DFT results

* K$_{3}$CoTa$_{4}$Si$_{2}$O$_{17}$ (C2/m): DFT (r2SCAN) E$_{f}$ -2.8 eV atom⁻¹
* Cs$_{4}$Fe$_{2}$Mo$_{2}$O$_{11}$ (P2$_{1}$/m): DFT (r2SCAN) E$_{f}$ -2.0 eV atom⁻¹
* Co$_{4}$Ni$_{3}$Pd (P4/mmm): DFT (r2SCAN) E$_{f}$ 0.0 eV atom⁻¹
* technetium trioxide (P6/mmm): DFT (r2SCAN) E$_{f}$ -1.4 eV atom⁻¹
* La$_{5}$Ti$_{4}$RuO$_{18}$ (R3): r2SCANh E$_{f}$ -3.3 eV atom⁻¹
* Ga$_{6}$B (P1): DFT (r2SCAN) E$_{f}$ 0.1 eV atom⁻¹
* LiFe$_{2}$Ni$_{3}$Sb$_{3}$ (Imm2): DFT (r2SCAN) E$_{f}$ -0.2 eV atom⁻¹
* Ti$_{3}$Ru$_{2}$Ir$_{3}$Si$_{2}$O$_{20}$ (Cmm2): r2SCAN+U E$_{f}$ -2.1 eV atom⁻¹